Calculated properties

With r2SCAN-L, we obtain for Sc3Ni2Zn [P4/mmm] an energy of formation of -0.45 eV per atom.
Calculations on PdCoAs [F4̄3m] with DFT-HSE06 yield a density of states within about 0.2 eV of the Fermi level of 0.397 states/eV per atom and a mean Fermi velocity of 4.281 10⁵ m/s.